Task: estimate the LDA result for a nanosheet of HfZrS4.
Answer: hole mass (harmonic mean over directions) 0.233 m_e

Q: What does PBEsol give for tetragonal Nd2NiO4 in I4/mmm ((110) plane strained biaxially by -1%)?
A: The strain normal to the (110) plane is 0.588 %.